| formula | symmetry | case | expt. | theory | remark | result |
|---|---|---|---|---|---|---|
| Cu4Ni3 | I4/mmm, #139 | - | - | EAM (force field) | - | min. optical phonon freq. at Γ (imag. as negative) 79.94 1/cm |
| FH2La | P6/mmm, #191 | ε_[11-20] = +1%, uniaxial | - | PBE | - | calculated band-gap energy 2.29 eV |
| GeHfO8Si2 | Pmmm, #47 | ε_[100] = +2.4%, uniaxial | - | PBE | - | directionally averaged hole effective mass (harmonic mean) 1.691 m0; strain energy per atom 6.337 meV per atom; σ_uniaxial (tensile > 0) 8.664 GPa |
| O4SbV | I-4m2, #119 | - | - | PBEsol | not the ground state | E_form -1.76 eV per atom |
| Ni5Si3 | Cmmm, #65 | - | - | MACE-MPA-0 (machine-learned potential) | - | bulk modulus B_0 183 GPa |
| NSc | P6_3/mmc, #194 | ε_biax = +1.5% in the (0001) plane, all other strains zero | unstrained NSc (rock-salt, Fm-3m): smallest direct gap 2.1 eV | LDA | - | calculated smallest valence-to-conduction band gap at the same k-point 1.036 eV |
| O6PbSr2Ti | P4/mmm, #123 | - | - | SevenNet-0 (machine-learned potential) | - | Voigt–Reuss–Hill shear modulus 74.96 GPa; E_Hill 188.7 GPa; C11 249.0 GPa; C12 67.99 GPa; C13 70.29 GPa; C33 257.1 GPa |
| O6Si2Ti | C222, #21 | +2% axial strain along [100] at fixed cross-section | - | PBE | - | calculated band-gap energy 4.16 eV |